{"compound": "Ca6CoN5", "space_group": "P6_3/mcm", "method": "r²SCAN", "nearest neighbours (Co–N) [Å]": 1.82, "nearest neighbours (Ca–N) [Å]": 2.41}
{"compound": "Lu3RuO7", "space_group": "Amm2", "method": "r²SCAN", "nearest neighbours (Ru–O) [Å]": 1.90, "nearest neighbours (Lu–O) [Å]": 2.16}